First-principles data

MnGe (P6/mmm), FM ordering / r2SCAN meta-GGA / net magnetic moment 1.10 μB/atom; vs lab value: MnGe (B20, P213): saturation moment per atom 0.95 μB (in a saturating field, 5 K, approximate; field-induced technical saturation above about 13 T, helimagnet, magnetization curves)
Ru8Ag (I4/mmm) / PET-OMat-S (machine-learned potential) (remark: without LO-TO splitting) / highest zone-center phonon frequency 268 cm-1